First-principles data

AgS2 (space group #69) by r2SCAN+D3(BJ) → volume 20.6 Å³ per atom